Calculations on orthorhombic antiperovskite Ba3GeO with r²SCAN+rVV10 yield a mean Bader basin volume (Ba) of 29.0 Å³, a mean Bader basin volume (Ge) of 49.2 Å³ and a mean Bader basin volume (O) of 16.3 Å³.

Calculations on Ca3AgAu2 (space group P4/mmm, tetragonal) with r2SCAN yield a mean Bader basin volume (Ca) of 14.2 Å³, a mean Bader basin volume (Ag) of 33.4 Å³ and a mean Bader basin volume (Au) of 33.9 Å³.

With r2SCAN, we obtain for BaPt3Ge3 (space group Pm-3n, cubic) a mean Bader basin volume (Ba) of 28.2 Å³, a mean Bader basin volume (Pt) of 27.4 Å³ and a mean Bader basin volume (Ge) of 17.3 Å³.

Calculations on C21H24O8S2 (space group P1, triclinic) with r²SCAN+rVV10 yield a mean Bader basin volume (C) of 9.7 Å³, a mean Bader basin volume (H) of 6.7 Å³, a mean Bader basin volume (O) of 16.9 Å³ and a mean Bader basin volume (S) of 6.3 Å³.

With r2SCAN, we obtain for Y2Ru3IrGe4 (space group P-4m2, tetragonal) a mean Bader basin volume (Y) of 15.4 Å³, a mean Bader basin volume (Ru) of 19.0 Å³, a mean Bader basin volume (Ir) of 21.9 Å³ and a mean Bader basin volume (Ge) of 16.6 Å³.

With r²SCAN+rVV10, we obtain for Ba2BSe4 (space group P21/m, monoclinic) a mean Bader basin volume (Ba) of 26.6 Å³, a mean Bader basin volume (B) of 7.4 Å³ and a mean Bader basin volume (Se) of 32.8 Å³.

With r²SCAN+rVV10, we obtain for Na2Ag2ThSe4 (space group C2/m, monoclinic) a mean Bader basin volume (Na) of 10.4 Å³, a mean Bader basin volume (Ag) of 20.5 Å³, a mean Bader basin volume (Th) of 21.4 Å³ and a mean Bader basin volume (Se) of 34.8 Å³.

Calculations on Tl2UTe3 (space group C2/m, monoclinic) with r²SCAN+rVV10 yield a mean Bader basin volume (Tl) of 32.1 Å³, a mean Bader basin volume (U) of 23.5 Å³ and a mean Bader basin volume (Te) of 42.0 Å³.

With r2SCAN, we obtain for Sc3Rh2In4 (space group P-6, hexagonal) a mean Bader basin volume (Sc) of 12.0 Å³, a mean Bader basin volume (Rh) of 23.7 Å³ and a mean Bader basin volume (In) of 24.1 Å³.

Calculations on Sr4Ru4O11 (space group P1) with r2SCAN yield a mean Bader basin volume (Sr) of 15.7 Å³, a mean Bader basin volume (Ru) of 12.5 Å³ and a mean Bader basin volume (O) of 11.8 Å³.

Calculations on CsCrO3Cl (space group Pnma) with r2SCAN yield a mean Bader basin volume (Cs) of 35.2 Å³, a mean Bader basin volume (Cr) of 7.6 Å³, a mean Bader basin volume (Cl) of 31.3 Å³ and a mean Bader basin volume (O) of 18.4 Å³.

With r2SCAN, we obtain for Cs4KCd3F12 (space group Im-3m, cubic) a mean Bader basin volume (Cs) of 33.5 Å³, a mean Bader basin volume (K) of 16.8 Å³, a mean Bader basin volume (Cd) of 13.7 Å³ and a mean Bader basin volume (F) of 15.5 Å³.

With r2SCAN, we obtain for Ti5VNi4 (space group Pmma, orthorhombic) a mean Bader basin volume (Ti) of 10.8 Å³, a mean Bader basin volume (V) of 17.2 Å³ and a mean Bader basin volume (Ni) of 16.6 Å³.

Calculations on K2Ti(OH)6 (space group R-3) with r²SCAN+rVV10 yield a mean Bader basin volume (K) of 19.5 Å³, a mean Bader basin volume (Ti) of 6.9 Å³, a mean Bader basin volume (O) of 16.9 Å³ and a mean Bader basin volume (H) of 3.0 Å³.

With r2SCAN, we obtain for La2Mn12GaGe11 (space group Cm) a mean Bader basin volume (La) of 20.2 Å³, a mean Bader basin volume (Mn) of 13.0 Å³, a mean Bader basin volume (Ga) of 18.0 Å³ and a mean Bader basin volume (Ge) of 19.9 Å³.

Calculations on BiBr2Cl (space group C2/m) with r²SCAN+rVV10 yield a mean Bader basin volume (Bi) of 21.3 Å³, a mean Bader basin volume (Br) of 39.0 Å³ and a mean Bader basin volume (Cl) of 34.5 Å³.

Calculations on La18Co28In3 (space group I4/mmm, tetragonal) with r2SCAN yield a mean Bader basin volume (La) of 24.0 Å³, a mean Bader basin volume (Co) of 16.3 Å³ and a mean Bader basin volume (In) of 39.0 Å³.

With r²SCAN+rVV10, we obtain for RbBi2CuBr8 (space group P-1, triclinic) a mean Bader basin volume (Rb) of 28.4 Å³, a mean Bader basin volume (Bi) of 22.9 Å³, a mean Bader basin volume (Cu) of 20.6 Å³ and a mean Bader basin volume (Br) of 38.9 Å³.

With r2SCAN, we obtain for Mg4MnRh5 (space group P4/mmm, tetragonal) a mean Bader basin volume (Mg) of 5.1 Å³, a mean Bader basin volume (Mn) of 10.6 Å³ and a mean Bader basin volume (Rh) of 22.9 Å³.

Calculations on Ti5P2Te4 (space group R-3m, rhombohedral) with r²SCAN+rVV10 yield a mean Bader basin volume (Ti) of 10.6 Å³, a mean Bader basin volume (P) of 22.4 Å³ and a mean Bader basin volume (Te) of 31.8 Å³.

Calculations on LuGaO3 (space group P63cm) with r2SCAN yield a mean Bader basin volume (Lu) of 11.4 Å³, a mean Bader basin volume (Ga) of 8.3 Å³ and a mean Bader basin volume (O) of 13.1 Å³.

Calculations on La2SbS (space group P-3m1, trigonal) with r²SCAN+rVV10 yield a mean Bader basin volume (La) of 23.7 Å³, a mean Bader basin volume (Sb) of 42.0 Å³ and a mean Bader basin volume (S) of 29.6 Å³.

Calculations on Pb10O4(BO3)3I3 (space group Cc, monoclinic) with r2SCAN yield a mean Bader basin volume (Pb) of 25.5 Å³, a mean Bader basin volume (B) of 1.7 Å³, a mean Bader basin volume (O) of 15.0 Å³ and a mean Bader basin volume (I) of 47.3 Å³.

Calculations on Mg7Cu2Ga2 (space group C2/m, monoclinic) with r2SCAN yield a mean Bader basin volume (Mg) of 8.9 Å³, a mean Bader basin volume (Cu) of 29.6 Å³ and a mean Bader basin volume (Ga) of 41.6 Å³.